DFT results

- PbInCl3 (R3c): r²SCAN+rVV10 heat of formation -1.2 eV per atom
- tetragonal YNbO4 (I41/a): hybrid DFT (HSE06) heat of formation -3.3 eV per atom
- monoclinic NaScAs₂O₇ (C2, no. 5): r²SCAN+rVV10 heat of formation -2.2 eV per atom
- orthorhombic La₂NICl₂ (Ima2, no. 46): DFT (r2SCAN) heat of formation -2.3 eV per atom